{"formula": "rutile (titania)", "case": "+1.2% equibiaxial strain in (001)", "xc": "SevenNet-0 (machine-learned potential)", "strain-induced change in total energy [meV per atom]": 2.863, "⟨σ∥⟩ (tension positive) [GPa]": 3.529}
{"formula": "theta-aluminum oxide", "case": "+1.5% equibiaxial strain in (001)", "xc": "GGA-PBE", "strain-induced change in total energy [meV per atom]": 5.267, "⟨σ∥⟩ (tension positive) [GPa]": 5.772}
{"formula": "ordered In0.75Ga0.25Se0.75S0.25", "case": "two-dimensional (2D) nanosheet, +1.2% equibiaxial in-plane strain", "xc": "GGA-PBE", "strain-induced change in total energy [meV per atom]": 1.638, "mean normal membrane stress (tension positive) [N/m]": 0.810}
{"formula": "CdMn4S5", "sg": "R-3m", "case": "+1.5% biaxial strain in the (0001) plane, other dimensions held", "xc": "MACE-MPA-0 (machine-learned potential)", "strain-induced change in total energy [meV per atom]": 2.851, "⟨σ∥⟩ (tension positive) [GPa]": 1.697}
{"formula": "ordered SrZr0.5Ti0.5O3", "sg": "I4/m", "case": "uniaxial strain ε = +0.5% along [001]", "xc": "GGA-PBEsol", "strain-induced change in total energy [meV per atom]": 0.273, "uniaxial normal stress (compression negative) [GPa]": 1.413}
{"formula": "HfZrTiN3", "sg": "P3m1", "case": "+0.75% equibiaxial strain in (0001)", "xc": "SevenNet-0 (machine-learned potential)", "strain-induced change in total energy [meV per atom]": 1.272, "⟨σ∥⟩ (tension positive) [GPa]": 2.408}
{"formula": "TiSi5C6", "sg": "P3m1", "case": "uniaxial strain ε = +1% along [11-20]", "xc": "PET-OMat-S (machine-learned potential)", "strain-induced change in total energy [meV per atom]": 1.266, "uniaxial normal stress (compression negative) [GPa]": 3.699}
{"formula": "ordered Si0.5Ge0.5", "sg": "Cc", "case": "-2% equibiaxial strain in (010)", "xc": "GGA-PBEsol", "remark": "doubtful", "strain-induced change in total energy [meV per atom]": 9.929}
{"formula": "wurtzite CdSe", "sg": "P63mc", "case": "+1.5% uniaxial strain along [11-20]", "xc": "Stillinger-Weber (force field)", "strain-induced change in total energy [meV per atom]": 1.548, "uniaxial normal stress (compression negative) [GPa]": 1.190}
{"formula": "Al8BC5", "sg": "R-3m", "case": "uniaxial strain ε = +0.8% along [0001]", "xc": "GGA-PBEsol", "strain-induced change in total energy [meV per atom]": 0.638, "uniaxial normal stress (compression negative) [GPa]": 2.215}
{"formula": "Sc6InN7", "sg": "R-3m", "case": "uniaxial strain ε = +0.75% along [11-20]", "xc": "PET-OMat-S (machine-learned potential)", "strain-induced change in total energy [meV per atom]": 0.706, "uniaxial normal stress (compression negative) [GPa]": 2.539}
{"formula": "Ga5AlP6", "sg": "Cm", "case": "-2% equibiaxial strain in (001)", "xc": "GFN1-xTB (tight binding)", "strain-induced change in total energy [meV per atom]": 8.828, "⟨σ∥⟩ (tension positive) [GPa]": -3.269}
{"formula": "YLuTa2O8", "sg": "C2", "case": "under uniaxial strain of +3% in the [010] direction, other dimensions fixed", "xc": "MACE-MPA-0 (machine-learned potential)", "strain-induced change in total energy [meV per atom]": 7.407, "uniaxial normal stress (compression negative) [GPa]": 6.008}
{"formula": "Hf2Si2SO7", "sg": "Cm", "case": "shear strain of +5.4% between the [100] and [010] directions", "xc": "GGA-PBE", "strain-induced change in total energy [meV per atom]": 5.454, "stress in shear [GPa]": 2.554}
{"formula": "ordered InGa0.5Al0.5O3", "sg": "Cm", "case": "uniaxial strain ε = +2.4% along [100]", "xc": "GGA-PBE", "strain-induced change in total energy [meV per atom]": 1.813, "uniaxial normal stress (compression negative) [GPa]": 2.129}
{"formula": "ordered Ge0.25Si0.75", "sg": "P3m1", "case": "+1% equibiaxial strain in (10-10)", "xc": "GFN1-xTB (tight binding)", "strain-induced change in total energy [meV per atom]": 2.236, "⟨σ∥⟩ (tension positive) [GPa]": 1.566}
{"formula": "ferroelectric lithium tantalate", "case": "under uniaxial strain of +2% in the [11-20] direction, other dimensions fixed", "xc": "PET-MAD-S 1.6 (machine-learned potential)", "strain-induced change in total energy [meV per atom]": 2.909, "uniaxial normal stress (compression negative) [GPa]": 4.378}
{"formula": "TaNb2VO10", "sg": "Pm", "case": "uniaxial strain ε = +1.2% along [010]", "xc": "PET-OMat-S+D3(BJ) (machine-learned potential)", "strain-induced change in total energy [meV per atom]": 1.244, "uniaxial normal stress (compression negative) [GPa]": 2.422}
{"formula": "W3MoS3Se5", "sg": "Cm", "case": "+0.8% biaxial strain in the (100) plane", "xc": "PET-OMAD-S+D3(BJ) (machine-learned potential)", "strain-induced change in total energy [meV per atom]": 1.888, "⟨σ∥⟩ (tension positive) [GPa]": 2.111}
{"formula": "ordered Sn0.5Ge0.5O2", "sg": "Cmmm", "case": "uniaxial strain ε = +1.2% along [010]", "xc": "r²SCAN", "strain-induced change in total energy [meV per atom]": 1.853, "uniaxial normal stress (compression negative) [GPa]": 5.039}
{"formula": "lanthanum yttrium oxide", "sg": "P3m1", "case": "-1% equibiaxial strain in (10-10)", "xc": "SevenNet-l3i5+D3(BJ) (machine-learned potential)", "strain-induced change in total energy [meV per atom]": 0.668, "⟨σ∥⟩ (tension positive) [GPa]": -0.731}
{"formula": "cubic perovskite rubidium zinc fluoride", "case": "+2% equibiaxial strain in (110)", "xc": "PET-OMAD-S (machine-learned potential)", "strain-induced change in total energy [meV per atom]": 4.545, "⟨σ∥⟩ (tension positive) [GPa]": 2.556}
{"formula": "ordered In0.5Ga0.5P", "sg": "P3m1", "case": "+1.6% equibiaxial strain in (0001)", "xc": "PW91", "strain-induced change in total energy [meV per atom]": 5.401, "⟨σ∥⟩ (tension positive) [GPa]": 2.155}
{"formula": "Ge5C3", "sg": "P-43m", "case": "uniaxial strain ε = -1% along [001]", "xc": "GGA-PBE", "strain-induced change in total energy [meV per atom]": 0.901, "uniaxial normal stress (compression negative) [GPa]": -1.712}
{"formula": "rhombohedral molybdenum disulphide", "case": "under uniaxial strain of +2% in the [0001] direction, other dimensions fixed", "xc": "LDA", "strain-induced change in total energy [meV per atom]": 1.182, "uniaxial normal stress (compression negative) [GPa]": 1.056}
{"formula": "HfTi3O8", "sg": "P2", "case": "+2% uniaxial strain along [001]", "xc": "GGA-PBEsol", "strain-induced change in total energy [meV per atom]": 3.192, "uniaxial normal stress (compression negative) [GPa]": 4.992}
{"formula": "Cu2ZnO4", "sg": "I4_1/amd", "case": "-1.5% (100) biaxial strain, out-of-plane dimension fixed", "xc": "GGA-PBEsol", "strain-induced change in total energy [meV per atom]": 3.980, "⟨σ∥⟩ (tension positive) [GPa]": -3.526}
{"formula": "rhombohedral indium(III) oxide", "case": "-1% equibiaxial strain in (10-10)", "xc": "GGA-PBE", "strain-induced change in total energy [meV per atom]": 2.031, "⟨σ∥⟩ (tension positive) [GPa]": -2.236}
{"formula": "ordered W0.25Mo0.75S1.75Se0.25", "sg": "P3m1", "case": "uniaxial strain ε = -1.5% along [1-100]", "xc": "PET-MAD-S 1.6+D3(BJ) (machine-learned potential)", "strain-induced change in total energy [meV per atom]": 2.468, "uniaxial normal stress (compression negative) [GPa]": -3.100}
{"formula": "vacancy-ordered double perovskite K2PtBr6", "sg": "Fm-3m", "case": "+3% biaxial strain in the (001) plane, other dimensions held", "xc": "LDA", "strain-induced change in total energy [meV per atom]": 6.403, "⟨σ∥⟩ (tension positive) [GPa]": 1.194}
{"formula": "carbon", "sg": "Fd-3m", "case": "shear strain of +5.4% between the [110] and [001] directions", "xc": "MEAM (force field)", "strain-induced change in total energy [meV per atom]": 23.45, "stress in shear [GPa]": 24.71}
{"formula": "TiGeSi", "sg": "F222", "case": "uniaxial strain ε = -3% along [001]", "xc": "PET-OMat-S (machine-learned potential)", "strain-induced change in total energy [meV per atom]": 14.09, "uniaxial normal stress (compression negative) [GPa]": -10.17}